First-principles data

## AgCaGe2O6 (C2/c)
r2SCAN meta-GGA results
effective mass of holes in the b direction: 9.4 m0
hole effective mass at 2° from the normal to the bc plane: 12 m0
effective hole mass along a direction tilted 2° from the c axis: 23 m0

## Al2Ga8Mg (P-1)
r2SCAN meta-GGA results
ε2^inter(3 eV): 6.7
ε2^inter(5 eV): 1.2

## SnPdGdLi (F-43m), Mössbauer hyperfine parameters of 119Sn
r2SCAN meta-GGA results
Sn Mössbauer shift δ (w.r.t. CaSnO3 or SnO2): 1.55 mm/s
tin quadrupole splitting Δ: 0.01 mm/s
electric field gradient Vzz at Sn: -0.067 ×10²¹ V/m²
EFG asymmetry parameter η at the Sn site: 0.00

## Ir2MnCa2 (C2/c), Mössbauer hyperfine parameters of 193Ir
r2SCAN meta-GGA results
Ir Mössbauer shift δ (w.r.t. Ir metal): 1.90 mm/s

## Y3PdGa5 (P-62m)
r2SCAN meta-GGA results
closest Ga–Ga contact distance: 2.68 angstrom
Pd–Ga nearest-neighbor distance: 2.71 angstrom
Y–Pd nearest-neighbor distance: 2.88 angstrom

## Mn4HgBr8 (R-3m)
HSE06 hybrid DFT results
calculated energy band gap: 3.2 eV

## Pd5Ni2La4 (P2/m)
r2SCAN meta-GGA results
plasma energy: 2.74 eV
√⟨v_F²⟩: 3.47 ×10⁵ m/s
figure of merit ρ0λ: 24.3 ×10⁻¹⁶ Ω m²
lowest Drude plasma frequency: 2.64 eV
largest principal plasma frequency: 2.87 eV
resistivity × MFP along the best axis: 22.1 ×10⁻¹⁶ Ω m²

## Rh4CaNaGe4 (P4/mmm)
r2SCAN meta-GGA results
ε2^inter(0.5 eV): 29
ε2^inter(0.75 eV): 27
ε2^inter(1 eV): 17
ε2^inter(1.25 eV): 14
ε2^inter(1.5 eV): 13
ε2^inter(2 eV): 20